First-principles data

compound  space group  functional  incompressibility [GPa]
Zr2Mo3C5  P-6m2  DFT (LDA)  326